Relaxed structures from a DFT study of these cases:
- a Si vacancy with added H near the interface of SiO2 on 4H-SiC(11-20)
- a Si vacancy near the interface of SiO2 on 4H-SiC(11-20)

They can include metastable forms and reference structures, such as a clean host or a free molecule. Learned potentials proposed many of the starting structures, and made any amorphous part.

A periodic cell (C80H5O57Si105, charge -1, net moment 2 μB), relaxed in HSE06:
247
Lattice="10.6618 0 0 0 10.0772 0 0.455 0.5969 26.1351" pbc="T T T"
C 8.103 2.111 0.54
Si 2.8 0.146 0.633
C 2.826 2.071 0.592
C 6.415 9.515 0.621
Si 8.117 0.205 0.732
Si 4.571 5.183 0.738
C 4.549 7.071 0.666
C 10.049 7.217 0.75
Si 6.342 7.616 0.676
Si 1.023 2.63 0.777
Si 6.33 2.722 0.784
C 0.934 4.526 0.79
C 6.335 4.592 0.836
Si 9.921 5.348 0.804
C 1.077 9.509 0.758
Si 1.174 7.665 0.903
Si 5.448 0.142 2.171
Si 0.126 0.165 2.233
Si 3.696 2.661 2.194
Si 9.02 2.723 2.151
C 3.683 4.545 2.249
C 7.271 7.103 2.229
Si 9.047 7.766 2.245
C 3.673 9.61 2.2
C 9.015 9.653 2.238
C 0.119 2.049 2.265
C 5.46 2.03 2.265
C 9.027 4.615 2.28
Si 1.911 5.155 2.301
Si 7.25 5.219 2.325
Si 3.719 7.707 2.259
C 1.984 7.026 2.38
C 2.792 2.053 3.741
C 8.132 2.082 3.723
C 6.356 9.61 3.727
Si 2.8 0.161 3.755
Si 8.127 0.19 3.768
Si 1.011 2.674 3.802
Si 6.35 2.676 3.791
C 1.016 4.556 3.824
C 6.348 4.566 3.82
Si 4.578 5.193 3.791
Si 9.911 5.208 3.818
C 4.613 7.093 3.777
C 9.917 7.109 3.787
Si 1.036 7.714 3.833
Si 6.38 7.726 3.774
C 1.027 9.603 3.767
Si 0.132 0.163 5.314
Si 5.463 0.161 5.29
C 0.126 2.053 5.325
C 5.461 2.054 5.315
Si 3.683 2.677 5.297
Si 9.015 2.688 5.299
C 3.687 4.568 5.317
C 9.018 4.575 5.332
Si 1.913 5.197 5.347
Si 7.243 5.202 5.345
C 1.924 7.093 5.349
C 7.255 7.098 5.31
Si 3.7 7.718 5.314
Si 9.025 7.728 5.323
C 3.688 9.607 5.291
C 9.013 9.619 5.3
Si 2.796 0.162 6.839
Si 8.127 0.168 6.845
C 2.792 2.056 6.828
C 8.125 2.062 6.833
C 4.586 7.095 6.839
C 9.916 7.1 6.849
Si 6.361 7.721 6.849
C 1.02 9.611 6.847
C 6.351 9.61 6.827
Si 1.015 2.681 6.868
Si 6.348 2.682 6.859
C 1.021 4.569 6.869
C 6.353 4.571 6.865
Si 4.579 5.199 6.859
Si 9.91 5.204 6.869
Si 1.028 7.722 6.874
C 5.455 2.058 8.386
C 10.787 2.061 8.401
Si 3.679 2.681 8.375
Si 9.011 2.689 8.391
C 3.681 4.569 8.381
C 9.026 4.576 8.388
Si 1.908 5.201 8.41
Si 7.25 5.2 8.404
C 1.919 7.098 8.395
C 7.253 7.097 8.374
Si 3.693 7.719 8.377
Si 9.027 7.72 8.391
C 3.683 9.608 8.369
C 9.015 9.609 8.372
Si 5.459 10.241 8.377
Si 10.788 10.245 8.393
C 8.116 2.049 9.908
C 2.785 2.054 9.895
Si 6.348 2.688 9.933
C 1.029 4.574 9.944
C 6.345 4.574 9.919
Si 4.585 5.197 9.917
C 4.591 7.092 9.889
C 9.924 7.099 9.914
Si 1.029 7.724 9.934
Si 6.366 7.72 9.913
C 1.012 9.617 9.924
C 6.344 9.609 9.906
Si 2.788 10.239 9.914
Si 8.12 10.242 9.912
Si 1.009 2.688 9.955
Si 9.913 5.206 9.96
Si 3.675 2.678 11.426
C 8.942 4.527 11.356
C 3.707 4.559 11.442
C 1.936 7.099 11.448
C 7.273 7.1 11.431
Si 3.706 7.708 11.421
C 3.681 9.598 11.441
C 9.002 9.618 11.437
Si 5.444 10.249 11.445
C 5.447 2.062 11.466
C 10.774 2.079 11.507
Si 8.998 2.698 11.465
Si 1.946 5.206 11.471
Si 7.255 5.201 11.471
Si 9.047 7.713 11.458
Si 10.777 10.256 11.471
C 2.749 2.026 12.9
C 4.652 7.034 12.887
Si 6.387 7.739 12.942
C 8.08 2.036 12.975
Si 6.337 2.689 13.024
C 6.364 4.567 13.006
Si 4.602 5.154 12.993
C 9.954 7.275 13.004
Si 1.083 7.73 13.005
C 1.007 9.621 12.998
C 6.303 9.628 12.973
Si 2.772 10.231 12.977
Si 8.084 10.226 12.975
Si 1.032 2.725 13.054
C 1.21 4.596 13.056
H 10.841 4.97 13.071
Si 3.581 2.597 14.421
Si 8.983 2.765 14.397
Si 3.865 7.688 14.382
C 8.975 4.596 14.494
Si 7.3 5.303 14.469
C 2.092 7.21 14.523
C 7.254 7.17 14.488
Si 9.013 7.704 14.522
C 3.722 9.529 14.471
C 8.976 9.573 14.467
Si 10.689 10.225 14.491
C 5.367 2.044 14.554
C 10.729 2.045 14.564
C 3.748 4.496 14.586
Si 2.031 5.323 14.59
Si 5.451 10.226 14.562
H 8.487 9.981 15.359
H 2.89 2.087 15.621
O 4.751 7.28 15.728
O 5.508 2.699 15.846
O 0.967 5.074 15.786
O 6.416 5.056 15.843
Si 10.016 5.325 15.816
O 9.704 6.939 15.838
O 0.563 9.471 15.842
O 3.058 9.493 15.776
O 6.196 9.471 15.821
O 8.481 2.324 15.933
Si 6.291 7.823 15.948
Si 1.787 8.419 15.931
O 0.353 2.441 15.95
Si 5.01 4.283 15.965
Si 9.701 2.838 16.888
O 9.631 4.45 17.162
O 1.679 7.643 17.339
O 4.367 4.581 17.412
O 6.92 7.511 17.423
O 9.706 2.119 18.31
Si 1.72 7.806 18.932
Si 7.151 8.133 18.903
Si 4.551 4.276 18.969
O 8.591 8.883 18.982
O 3.293 8.041 19.245
O 5.845 9.063 19.163
O 4.029 2.804 19.298
O 0.616 8.921 19.346
O 6.105 4.349 19.377
O 3.695 10.435 19.637
O 1.386 6.486 19.822
Si 9.329 2.148 19.866
O 3.717 5.308 19.865
Si 4.396 9.029 19.866
Si 9.826 9.232 19.988
O 7.779 2.489 20.12
O 7.188 7.09 20.133
Si 3.312 1.755 20.256
O 1.727 2.022 20.264
O 9.687 0.692 20.42
Si 6.882 3.712 20.641
O 10.174 3.222 20.725
Si 2.455 5.719 20.772
Si 0.99 3.006 21.309
O 7.737 4.884 21.332
O 1.734 4.431 21.409
O 9.73 8.459 21.397
O 4.588 8.665 21.429
Si 7.175 6.37 21.575
O 3.738 1.794 21.811
O 5.841 3.236 21.759
O 3.024 6.619 21.999
O 5.662 6.382 22.163
Si 4.405 7.377 22.384
Si 5.018 2.219 22.677
O 8.115 7.027 22.713
O 1.012 2.329 22.79
Si 8.992 8.374 22.819
O 5.909 0.937 23.019
O 7.993 9.59 23.155
O 4.388 7.881 23.915
Si 7.2 0.67 23.951
O 8.089 2.026 23.962
O 4.541 2.92 24.04
O 10.129 8.286 23.975
O 10.044 3.774 24.078
Si 0.863 3.14 24.177
O 2.229 4.022 24.363
O 7.599 4.556 24.464
Si 8.652 3.303 24.78
Si 3.644 3.663 25.138
Si 3.957 8.34 25.39
Si 10.301 8.973 25.421
O 6.485 10.472 25.406
Si 7.77 5.785 25.534
O 7.447 7.403 25.484
O 3.869 9.976 25.495
O 9.147 10.105 25.546
O 0.771 2.448 25.641
O 4.321 5.087 25.553
O 0.964 9.948 25.551
H 6.017 2.888 25.749
O 9.377 5.642 25.705
O 2.469 7.738 25.718
H 1.913 5.523 26.055

A periodic cell (C80H5O57Si105, charge -2, net moment 1 μB), relaxed in HSE06:
247
Lattice="10.6618 0 0 0 10.0772 0 0.455 0.5969 26.1351" pbc="T T T"
C 8.105 2.109 0.537
Si 2.802 0.143 0.633
C 2.83 2.068 0.587
C 6.416 9.514 0.62
Si 8.118 0.203 0.732
Si 4.573 5.181 0.737
C 4.55 7.07 0.664
C 10.05 7.216 0.746
Si 6.344 7.614 0.677
Si 1.026 2.629 0.776
Si 6.332 2.72 0.784
C 0.936 4.525 0.785
C 6.338 4.59 0.831
Si 9.922 5.346 0.8
C 1.078 9.507 0.755
Si 1.175 7.664 0.903
Si 5.45 0.14 2.172
Si 0.128 0.164 2.234
Si 3.698 2.659 2.195
Si 9.021 2.722 2.151
C 3.685 4.544 2.245
C 7.273 7.101 2.226
Si 9.048 7.765 2.245
C 3.674 9.609 2.197
C 9.016 9.652 2.235
C 0.121 2.048 2.261
C 5.461 2.029 2.261
C 9.028 4.613 2.27
Si 1.912 5.154 2.299
Si 7.252 5.217 2.324
Si 3.72 7.705 2.26
C 1.985 7.024 2.377
C 2.792 2.052 3.737
C 8.132 2.081 3.717
C 6.357 9.609 3.724
Si 2.801 0.16 3.757
Si 8.128 0.189 3.77
Si 1.011 2.673 3.803
Si 6.35 2.674 3.792
C 1.017 4.555 3.817
C 6.349 4.565 3.814
Si 4.579 5.192 3.792
Si 9.911 5.206 3.812
C 4.614 7.092 3.774
C 9.918 7.108 3.781
Si 1.037 7.712 3.834
Si 6.381 7.725 3.776
C 1.028 9.602 3.763
Si 0.132 0.162 5.317
Si 5.464 0.16 5.294
C 0.126 2.052 5.321
C 5.462 2.053 5.311
Si 3.684 2.677 5.3
Si 9.014 2.688 5.3
C 3.687 4.567 5.312
C 9.018 4.574 5.314
Si 1.913 5.196 5.348
Si 7.244 5.2 5.346
C 1.925 7.092 5.345
C 7.255 7.097 5.307
Si 3.701 7.716 5.317
Si 9.026 7.727 5.325
C 3.689 9.606 5.288
C 9.013 9.618 5.295
Si 2.796 0.162 6.842
Si 8.128 0.168 6.849
C 2.792 2.055 6.824
C 8.125 2.06 6.827
C 4.587 7.094 6.836
C 9.917 7.099 6.842
C 1.02 9.61 6.843
C 6.352 9.608 6.825
Si 1.014 2.682 6.871
Si 6.349 2.681 6.862
C 1.021 4.569 6.86
C 6.352 4.57 6.859
Si 4.579 5.198 6.862
Si 9.907 5.201 6.86
Si 1.028 7.721 6.876
Si 6.362 7.719 6.854
C 5.455 2.057 8.382
C 10.787 2.061 8.397
Si 3.68 2.682 8.378
Si 9.008 2.695 8.396
C 3.678 4.57 8.375
C 9.029 4.578 8.356
Si 1.904 5.199 8.412
Si 7.254 5.194 8.41
C 1.918 7.098 8.391
C 7.253 7.095 8.372
Si 3.693 7.718 8.381
Si 9.029 7.718 8.395
C 3.683 9.607 8.367
C 9.015 9.608 8.368
Si 5.46 10.242 8.382
Si 10.787 10.246 8.397
C 8.116 2.043 9.907
C 2.786 2.054 9.892
Si 6.354 2.692 9.936
C 1.026 4.575 9.934
C 6.337 4.576 9.917
Si 4.586 5.195 9.92
C 4.591 7.091 9.887
C 9.923 7.096 9.907
Si 1.023 7.722 9.935
Si 6.369 7.716 9.92
C 1.013 9.617 9.922
C 6.344 9.606 9.905
Si 2.788 10.241 9.917
Si 8.12 10.246 9.915
Si 1.007 2.693 9.96
Si 9.887 5.187 9.968
C 8.972 4.55 11.347
Si 3.678 2.683 11.427
C 3.702 4.564 11.443
C 1.935 7.102 11.447
C 7.276 7.097 11.431
Si 3.707 7.708 11.423
C 3.682 9.6 11.44
C 9.003 9.617 11.436
Si 5.448 10.253 11.449
C 5.45 2.064 11.466
C 10.773 2.084 11.502
Si 9.002 2.756 11.464
Si 1.93 5.205 11.474
Si 7.305 5.184 11.469
Si 9.048 7.706 11.457
Si 10.772 10.266 11.471
C 2.745 2.033 12.897
C 4.655 7.037 12.887
Si 6.397 7.734 12.946
C 8.093 2.052 12.989
Si 6.351 2.699 13.027
C 6.377 4.572 13.015
Si 4.614 5.155 12.993
C 9.961 7.304 13.013
Si 1.088 7.741 13.005
C 1.008 9.63 12.997
C 6.308 9.63 12.974
Si 2.77 10.24 12.974
Si 8.091 10.242 12.978
Si 1.02 2.734 13.054
C 1.187 4.605 13.057
H 10.802 4.95 13.071
Si 3.579 2.604 14.414
Si 8.976 2.802 14.438
Si 3.864 7.693 14.378
Si 7.333 5.287 14.502
C 2.091 7.217 14.521
C 7.257 7.169 14.496
Si 9.018 7.693 14.545
C 3.723 9.536 14.466
C 8.978 9.569 14.468
Si 10.684 10.237 14.492
C 5.366 2.051 14.55
C 10.73 2.053 14.569
C 3.733 4.502 14.58
C 8.966 4.597 14.572
Si 2.005 5.326 14.592
Si 5.454 10.232 14.559
H 8.492 9.989 15.356
H 2.896 2.09 15.618
O 4.739 7.297 15.734
O 5.516 2.72 15.836
O 0.958 5.092 15.801
O 0.561 9.48 15.845
O 3.055 9.504 15.77
O 6.19 9.475 15.824
O 6.37 5.107 15.857
Si 9.986 5.303 15.857
O 9.7 6.939 15.872
Si 6.288 7.823 15.94
Si 1.785 8.429 15.921
O 8.52 2.268 15.979
O 0.388 2.441 15.953
Si 4.993 4.297 15.954
Si 9.74 2.824 16.905
O 9.703 4.424 17.249
O 1.688 7.665 17.341
O 4.336 4.566 17.41
O 6.904 7.526 17.432
O 9.764 2.074 18.325
Si 1.722 7.809 18.929
Si 7.142 8.15 18.9
Si 4.543 4.259 18.957
O 8.588 8.89 18.992
O 5.84 9.088 19.176
O 4.077 2.766 19.293
O 3.301 8.016 19.26
O 6.094 4.368 19.375
O 0.621 8.926 19.36
O 3.645 10.411 19.663
O 1.379 6.49 19.821
Si 9.339 2.138 19.859
O 3.687 5.256 19.876
Si 4.389 9.024 19.871
Si 9.825 9.234 19.993
O 7.786 2.5 20.085
O 7.172 7.111 20.139
Si 3.316 1.756 20.255
O 1.74 2.065 20.26
O 9.676 0.687 20.452
Si 6.889 3.717 20.619
O 10.162 3.213 20.743
Si 2.44 5.717 20.773
Si 0.983 3.018 21.316
O 7.74 4.891 21.315
O 1.696 4.456 21.44
O 9.731 8.447 21.398
O 4.595 8.662 21.435
Si 7.171 6.372 21.569
O 3.746 1.802 21.811
O 5.866 3.227 21.752
O 3.024 6.618 21.994
O 5.659 6.371 22.166
Si 4.405 7.371 22.383
Si 5.03 2.225 22.671
O 8.109 7.024 22.714
O 1.019 2.323 22.791
Si 8.99 8.369 22.817
O 5.911 0.936 23.02
O 7.993 9.586 23.154
O 4.388 7.874 23.916
Si 7.202 0.668 23.951
O 8.092 2.024 23.96
O 4.552 2.929 24.032
O 10.127 8.283 23.975
O 10.048 3.769 24.076
Si 0.868 3.136 24.176
O 2.234 4.018 24.36
O 7.603 4.554 24.46
Si 8.655 3.3 24.779
Si 3.65 3.661 25.136
Si 3.958 8.336 25.391
Si 10.3 8.971 25.421
O 6.487 10.471 25.404
O 4.322 5.088 25.55
Si 7.772 5.784 25.532
O 7.447 7.402 25.482
O 0.963 9.947 25.547
O 3.87 9.974 25.492
O 9.147 10.104 25.543
O 0.774 2.446 25.639
H 6.021 2.889 25.745
O 9.381 5.644 25.696
O 2.469 7.737 25.715
H 1.915 5.522 26.05

A periodic cell (C80H5O57Si105, charge -3), relaxed in HSE06:
247
Lattice="10.6618 0 0 0 10.0772 0 0.455 0.5969 26.1351" pbc="T T T"
C 8.104 2.108 0.538
Si 2.801 0.142 0.637
C 2.828 2.068 0.589
C 6.416 9.513 0.624
Si 8.117 0.202 0.737
Si 4.572 5.181 0.742
C 4.549 7.069 0.665
C 10.049 7.215 0.748
Si 6.343 7.613 0.682
Si 1.024 2.629 0.78
Si 6.33 2.72 0.788
C 0.935 4.525 0.786
C 6.337 4.59 0.833
Si 9.921 5.345 0.805
C 1.077 9.507 0.757
Si 1.173 7.663 0.907
Si 5.448 0.14 2.178
Si 0.128 0.163 2.239
Si 3.696 2.658 2.2
Si 9.02 2.721 2.157
C 3.684 4.543 2.246
C 7.272 7.1 2.227
C 3.673 9.608 2.198
C 9.016 9.651 2.237
C 0.119 2.047 2.262
C 5.46 2.028 2.262
C 9.027 4.613 2.271
Si 1.911 5.153 2.305
Si 7.251 5.217 2.329
Si 3.719 7.704 2.265
Si 9.048 7.764 2.251
C 1.984 7.024 2.378
C 2.79 2.051 3.737
C 8.131 2.08 3.718
C 6.356 9.608 3.725
Si 2.8 0.159 3.763
Si 8.127 0.188 3.776
Si 1.01 2.672 3.809
Si 6.349 2.674 3.798
C 1.016 4.554 3.818
C 6.348 4.564 3.815
Si 4.578 5.191 3.798
Si 9.91 5.205 3.818
C 4.614 7.091 3.774
C 9.917 7.107 3.782
Si 1.037 7.711 3.84
Si 6.381 7.724 3.783
C 1.027 9.601 3.764
Si 0.131 0.161 5.325
Si 5.463 0.159 5.302
C 0.124 2.051 5.321
C 5.46 2.051 5.311
Si 3.682 2.676 5.307
Si 9.013 2.688 5.308
C 3.686 4.566 5.311
C 9.017 4.574 5.314
C 1.924 7.091 5.346
C 7.255 7.096 5.307
Si 3.7 7.715 5.324
Si 9.025 7.726 5.332
C 3.688 9.605 5.288
C 9.012 9.617 5.296
Si 1.912 5.194 5.356
Si 7.243 5.198 5.352
C 2.789 2.054 6.824
C 8.122 2.059 6.827
C 4.586 7.093 6.836
C 9.917 7.097 6.842
C 1.019 9.608 6.844
C 6.351 9.606 6.825
Si 2.795 0.162 6.85
Si 8.127 0.167 6.857
Si 1.011 2.682 6.88
Si 6.348 2.681 6.87
C 1.02 4.568 6.862
C 6.351 4.569 6.858
Si 4.577 5.196 6.869
Si 9.908 5.199 6.868
Si 1.027 7.719 6.885
Si 6.362 7.717 6.861
C 5.451 2.055 8.381
C 10.784 2.059 8.397
Si 3.676 2.683 8.387
Si 9.008 2.695 8.405
C 3.673 4.569 8.371
C 9.03 4.577 8.355
Si 1.9 5.197 8.429
Si 7.257 5.192 8.416
C 1.917 7.096 8.392
C 7.253 7.093 8.372
Si 3.69 7.716 8.389
Si 9.029 7.714 8.405
C 3.682 9.606 8.367
C 9.015 9.604 8.368
Si 5.458 10.241 8.39
Si 10.786 10.246 8.406
C 8.111 2.038 9.904
C 2.782 2.053 9.892
Si 6.353 2.693 9.943
C 1.024 4.574 9.941
C 6.334 4.575 9.907
Si 4.585 5.19 9.922
C 4.59 7.089 9.885
C 9.921 7.095 9.912
Si 1.023 7.717 9.948
Si 6.366 7.712 9.926
C 1.01 9.616 9.923
C 6.343 9.603 9.905
Si 2.784 10.241 9.925
Si 8.119 10.246 9.921
Si 1.003 2.699 9.973
Si 9.888 5.182 9.986
C 8.946 4.536 11.334
Si 3.67 2.69 11.437
C 3.71 4.565 11.424
C 1.933 7.102 11.447
C 7.275 7.097 11.431
Si 3.697 7.702 11.426
C 3.682 9.595 11.438
C 9.003 9.621 11.436
C 5.446 2.062 11.464
C 10.77 2.089 11.503
Si 9.002 2.756 11.471
Si 1.907 5.191 11.531
Si 7.295 5.179 11.472
Si 9.049 7.723 11.467
Si 5.442 10.252 11.453
Si 10.775 10.277 11.481
C 2.737 2.022 12.895
C 4.649 7.031 12.886
Si 6.389 7.727 12.947
C 8.087 2.047 12.989
Si 6.346 2.698 13.03
C 6.368 4.57 13.018
Si 4.596 5.144 12.994
H 9.947 6.088 12.975
C 9.952 7.192 13.001
Si 1.065 7.736 13.002
C 1.006 9.623 12.994
C 6.305 9.625 12.974
Si 2.764 10.242 12.975
Si 8.088 10.242 12.978
Si 1.012 2.815 13.058
C 1.23 4.604 13.059
Si 3.567 2.615 14.405
Si 8.976 2.792 14.44
Si 3.85 7.682 14.376
Si 1.964 5.306 14.542
Si 7.328 5.276 14.511
C 2.079 7.215 14.516
C 7.26 7.165 14.492
Si 9.025 7.699 14.522
C 3.721 9.527 14.465
C 8.985 9.566 14.457
Si 10.69 10.247 14.484
C 5.36 2.05 14.554
C 10.734 2.058 14.564
C 3.738 4.506 14.593
C 8.944 4.571 14.592
Si 5.446 10.231 14.559
H 8.501 9.985 15.345
H 2.898 2.093 15.615
O 4.736 7.297 15.734
O 5.532 2.721 15.837
O 0.969 5.094 15.816
Si 9.998 5.291 15.838
O 9.703 6.932 15.849
O 0.557 9.485 15.844
O 3.049 9.498 15.77
O 6.189 9.471 15.824
Si 4.994 4.296 15.945
O 6.365 5.121 15.874
Si 6.285 7.817 15.926
Si 1.774 8.424 15.902
O 8.524 2.238 15.988
O 0.389 2.438 15.958
Si 9.74 2.825 16.896
O 9.706 4.422 17.249
O 1.682 7.675 17.34
O 4.339 4.558 17.415
O 6.898 7.53 17.432
O 9.766 2.077 18.328
Si 1.718 7.81 18.919
Si 7.14 8.152 18.891
Si 4.547 4.258 18.953
O 8.584 8.897 18.998
O 5.839 9.09 19.187
O 4.093 2.763 19.307
O 3.297 8.011 19.27
O 6.094 4.376 19.39
O 0.622 8.928 19.371
O 3.637 10.408 19.669
O 1.376 6.492 19.82
Si 9.34 2.142 19.855
O 3.686 5.248 19.881
Si 4.385 9.023 19.871
Si 9.825 9.24 19.992
O 7.787 2.501 20.098
O 7.175 7.114 20.138
Si 3.319 1.757 20.258
O 1.744 2.072 20.264
O 9.675 0.692 20.458
Si 6.891 3.72 20.626
O 10.161 3.214 20.749
Si 2.438 5.72 20.767
Si 0.982 3.024 21.316
O 7.742 4.895 21.324
O 1.691 4.463 21.446
O 9.729 8.452 21.4
O 4.59 8.668 21.44
Si 7.17 6.377 21.565
O 3.748 1.799 21.815
O 5.87 3.232 21.765
O 3.022 6.62 21.993
O 5.659 6.377 22.164
Si 4.402 7.374 22.382
Si 5.03 2.225 22.675
O 8.106 7.028 22.715
O 1.02 2.327 22.792
Si 8.989 8.372 22.817
O 5.911 0.937 23.026
O 7.992 9.589 23.158
O 4.384 7.872 23.917
Si 7.203 0.669 23.956
O 8.093 2.026 23.962
O 4.549 2.927 24.037
O 10.124 8.285 23.977
O 10.048 3.77 24.079
Si 0.868 3.139 24.177
O 2.235 4.021 24.361
O 7.604 4.555 24.463
Si 8.655 3.301 24.785
Si 3.648 3.661 25.141
Si 3.956 8.335 25.394
Si 10.298 8.971 25.425
O 6.486 10.472 25.407
Si 7.771 5.784 25.536
O 7.445 7.402 25.483
O 0.96 9.948 25.548
O 3.868 9.973 25.493
O 9.144 10.104 25.545
O 0.776 2.446 25.638
O 4.324 5.087 25.551
H 6.022 2.892 25.747
O 9.38 5.646 25.698
O 2.466 7.738 25.716
H 1.915 5.521 26.053

A periodic cell (C80H5O57Si105, charge +3), relaxed in HSE06:
247
Lattice="10.6618 0 0 0 10.0772 0 0.455 0.5969 26.1351" pbc="T T T"
C 8.093 2.111 0.54
Si 2.787 0.148 0.627
C 2.793 2.069 0.62
C 4.539 7.065 0.647
Si 6.332 7.616 0.648
C 6.403 9.516 0.601
Si 8.107 0.207 0.712
Si 4.562 5.176 0.717
C 10.041 7.213 0.735
Si 0.997 2.622 0.773
Si 6.319 2.72 0.772
C 0.922 4.519 0.791
C 6.325 4.589 0.832
Si 9.915 5.346 0.792
C 1.071 9.504 0.757
Si 1.165 7.66 0.889
Si 5.444 0.137 2.149
Si 9.01 2.719 2.138
Si 0.117 0.157 2.219
Si 3.688 2.656 2.187
C 3.679 4.538 2.246
C 7.265 7.099 2.214
Si 3.715 7.699 2.234
Si 9.04 7.761 2.219
C 3.671 9.602 2.196
C 9.007 9.647 2.231
C 0.104 2.041 2.274
C 5.452 2.024 2.264
C 9.021 4.609 2.282
Si 1.907 5.148 2.284
Si 7.246 5.216 2.306
C 1.981 7.017 2.374
Si 2.801 0.15 3.735
Si 8.125 0.181 3.747
C 8.132 2.073 3.733
Si 6.38 7.718 3.744
C 6.357 9.601 3.72
C 2.792 2.041 3.751
Si 1.013 2.662 3.788
Si 6.351 2.667 3.772
C 1.016 4.542 3.825
C 6.35 4.556 3.819
Si 4.581 5.184 3.768
Si 9.913 5.199 3.802
C 4.614 7.082 3.767
C 9.917 7.099 3.776
Si 1.036 7.703 3.81
C 1.029 9.592 3.763
Si 0.138 0.144 5.289
Si 5.47 0.148 5.261
C 0.132 2.035 5.342
C 5.47 2.04 5.318
Si 3.694 2.663 5.276
Si 9.022 2.675 5.284
C 3.695 4.551 5.32
C 9.026 4.561 5.346
Si 1.924 5.182 5.32
Si 7.251 5.191 5.319
C 1.931 7.075 5.345
C 7.261 7.085 5.299
Si 3.707 7.703 5.284
Si 9.029 7.716 5.29
C 3.697 9.591 5.286
C 9.02 9.606 5.296
C 2.809 2.034 6.837
Si 1.041 2.66 6.847
Si 6.365 2.667 6.834
Si 4.597 5.184 6.83
C 4.599 7.076 6.832
C 9.928 7.083 6.839
Si 1.04 7.701 6.845
Si 6.371 7.708 6.811
C 1.036 9.588 6.841
C 6.365 9.596 6.819
Si 2.813 10.216 6.81
Si 8.139 10.232 6.816
C 8.143 2.049 6.851
C 1.035 4.545 6.875
C 6.369 4.554 6.868
Si 9.926 5.191 6.855
Si 3.709 2.655 8.344
Si 3.713 7.696 8.345
Si 9.036 7.712 8.34
Si 5.481 10.221 8.343
C 5.482 2.038 8.391
C 10.803 2.016 8.441
Si 9.034 2.671 8.378
C 3.712 4.541 8.395
C 9.045 4.556 8.429
Si 1.942 5.178 8.367
Si 7.272 5.192 8.367
C 1.938 7.065 8.398
C 7.267 7.082 8.363
C 3.706 9.583 8.363
C 9.031 9.599 8.37
Si 0.148 10.198 8.36
C 2.819 2.018 9.91
C 8.167 2.066 9.943
Si 1.085 2.66 9.887
Si 6.384 2.657 9.907
C 1.031 4.518 9.94
C 6.405 4.546 9.925
Si 4.622 5.182 9.896
Si 9.937 5.218 9.933
C 4.607 7.066 9.885
C 9.945 7.087 9.882
Si 1.054 7.673 9.91
Si 6.376 7.714 9.867
C 1.045 9.572 9.911
C 6.374 9.599 9.893
Si 2.821 10.193 9.885
Si 8.151 10.224 9.892
C 5.51 2.028 11.449
Si 3.779 2.63 11.386
Si 1.994 5.075 11.418
Si 7.225 5.224 11.445
C 7.278 7.092 11.409
Si 3.731 7.66 11.409
Si 9.047 7.692 11.376
C 3.707 9.554 11.43
C 9.026 9.575 11.439
Si 10.806 10.144 11.433
Si 5.478 10.216 11.415
Si 8.966 2.691 11.51
C 3.762 4.513 11.463
C 1.945 6.966 11.481
C 9.126 4.669 11.615
C 10.698 1.965 11.759
Si 1.338 2.991 12.78
C 2.862 2.008 12.867
C 9.493 5.379 12.87
C 9.875 6.857 12.909
C 4.68 7.025 12.891
Si 6.415 7.744 12.924
C 1.047 9.46 12.922
Si 2.798 10.18 12.939
C 8.041 2.049 13.011
Si 6.321 2.669 13.023
C 6.395 4.563 12.998
Si 4.633 5.162 12.999
Si 1.085 7.579 12.997
C 6.337 9.618 12.959
Si 8.103 10.227 12.953
C 10.723 2.021 13.573
Si 9.179 2.809 14.232
C 9.16 4.728 14.16
Si 10.774 10.262 14.289
Si 7.302 5.334 14.424
Si 3.93 7.724 14.379
Si 9.061 7.702 14.445
C 9.077 9.561 14.384
Si 3.588 2.563 14.461
C 7.299 7.176 14.483
C 3.755 9.546 14.458
Si 5.492 10.217 14.539
C 5.37 2.031 14.566
C 3.832 4.485 14.648
C 2.137 7.229 14.59
Si 2.353 5.492 15.031
H 8.634 9.889 15.333
O 0.982 4.849 15.49
H 2.812 2.099 15.627
Si 10.08 5.378 15.682
O 9.889 6.988 15.698
O 4.81 7.263 15.7
O 0.703 9.717 15.71
O 9.113 2.393 15.796
O 6.607 4.929 15.827
O 3.179 9.504 15.798
O 6.245 9.477 15.789
O 5.612 2.627 15.86
Si 6.338 7.841 15.974
Si 1.824 8.566 15.963
Si 5.175 4.203 16.051
O 9.592 4.634 16.998
Si 9.697 3.008 17.21
O 0.564 2.519 17.342
O 1.619 7.707 17.288
O 4.525 4.58 17.444
O 6.966 7.471 17.398
H 0.928 2.271 18.201
O 8.781 2.611 18.437
Si 1.724 7.83 18.925
Si 7.163 8.089 18.916
O 8.603 8.827 18.928
Si 4.596 4.25 19.047
O 3.298 8.09 19.128
O 5.852 9.017 19.115
O 3.877 2.853 19.271
O 0.617 8.932 19.304
O 6.137 4.154 19.47
O 3.741 10.473 19.548
O 1.427 6.472 19.744
O 3.793 5.382 19.829
Si 4.398 9.049 19.821
Si 9.818 9.282 19.918
Si 9.069 2.236 19.993
O 9.712 0.788 20.055
O 7.198 7.012 20.094
Si 3.257 1.736 20.238
O 1.655 1.97 20.203
O 7.647 2.341 20.718
O 10.134 3.253 20.656
Si 2.487 5.712 20.733
Si 6.764 3.676 20.898
Si 0.946 2.998 21.256
O 1.765 4.389 21.276
O 7.671 4.872 21.442
O 4.528 8.687 21.379
O 9.722 8.659 21.383
Si 7.174 6.39 21.594
O 3.662 1.732 21.788
O 5.573 3.393 21.916
O 3.012 6.619 21.963
O 5.663 6.459 22.159
Si 4.376 7.411 22.366
O 8.173 7.073 22.645
Si 4.887 2.186 22.728
O 0.976 2.364 22.747
Si 8.995 8.446 22.804
O 5.879 0.961 22.977
O 7.954 9.612 23.155
Si 7.154 0.695 23.934
O 4.348 7.917 23.888
O 10.138 8.324 23.945
O 8.053 2.039 23.962
O 4.4 2.753 24.134
O 10.017 3.776 24.062
Si 0.835 3.15 24.16
O 2.192 4.042 24.358
O 7.574 4.562 24.459
Si 8.63 3.311 24.769
Si 3.584 3.654 25.163
Si 3.937 8.347 25.375
Si 10.302 8.982 25.402
O 6.459 10.48 25.395
O 4.314 5.061 25.543
Si 7.759 5.785 25.526
O 7.44 7.401 25.466
O 3.857 9.98 25.497
O 9.149 10.11 25.54
O 0.752 2.451 25.628
O 0.968 9.948 25.55
H 5.998 2.882 25.745
O 9.364 5.629 25.706
O 2.46 7.728 25.714
H 1.899 5.514 26.053
